Q: What does DFT-r2SCAN give for tetragonal Sr2FeAuS4 (P4/mmm, #123)?
A: The maximum magnetic moment on an individual atom is 3.10 μB, the magnetisation μ_0M is 0.00 T, the absolute value of the spin polarization at E_F is 0.00 % and the lowest energy among non-FM spin configurations, referenced to FM is -14 meV per magnetic atom.

Task: estimate the r2SCAN+rVV10 result for monoclinic PtMoO5 (P2_1, #4).
Answer: calculated band gap 0.57 eV